Computed values

Compound, Space group, Case, Functional, Remark, Result
Pt2S2SeTe, P21/m, under 0.5 GPa, rSCAN, -, "near-Fermi-level density of states (DOS, window half-width ≈ 0.4 eV) 0.203 states/eV per atom"
C28H15N5, P-1, at 2 GPa, LDA, -, "near-Fermi-level density of states (DOS, window half-width ≈ 0.4 eV) 0.089 states/eV per atom"
TiRuSi, Pnma, -2% uniaxial strain along [010], HSE12s, "doubtful: the average over energy may be far from the value at the Fermi level itself, and can even change the other way", "near-Fermi-level density of states (DOS, window half-width ≈ 0.4 eV) 0.180 states/eV per atom"
Mo4Au3O12, Im-3, -, r²SCAN, -, "near-Fermi-level density of states (DOS, window half-width ≈ 0.4 eV) 0.288 states/eV per atom"
WZn12, Im-3, -, HSE06, -, "near-Fermi-level density of states (DOS, window half-width ≈ 0.4 eV) 0.225 states/eV per atom"
VWMo2Se8, Imm2, -, TM, -, "near-Fermi-level density of states (DOS, window half-width ≈ 0.4 eV) 0.301 states/eV per atom"
ZrNbPd12Sb2, I4/mmm, under uniaxial strain of +1.6% in the [100] direction, HSE06, -, "near-Fermi-level density of states (DOS, window half-width ≈ 0.4 eV) 0.358 states/eV per atom"
Cu10AlIn, P-62m, +2% biaxial strain in the (0001) plane, PBEsol, -, "near-Fermi-level density of states (DOS, window half-width ≈ 0.4 eV) 0.292 states/eV per atom; strain-induced change in total energy 7.625 meV/atom; average in-plane normal stress (+ tensile, − compressive) 5.045 GPa"
Mg5Ag6In, Immm, -, MS0, -, "near-Fermi-level density of states (DOS, window half-width ≈ 0.4 eV) 0.255 states/eV per atom"
Cu2SnTe3, Cmc21, (001)-plane biaxial strain: +2%, r²SCAN, -, "near-Fermi-level density of states (DOS, window half-width ≈ 0.4 eV) 0.281 states/eV per atom; strain-induced change in total energy 7.028 meV/atom; average in-plane normal stress (+ tensile, − compressive) 1.956 GPa"
NiGe2, Cmce, -2% biaxial strain in the (010) plane, optB88-vdW, -, "near-Fermi-level density of states (DOS, window half-width ≈ 0.4 eV) 0.360 states/eV per atom"
Ta2Si5C4Ge3, R3m, under 1 GPa, GFN1-xTB (tight binding), -, "near-Fermi-level density of states (DOS, window half-width ≈ 0.4 eV) 0.524 states/eV per atom"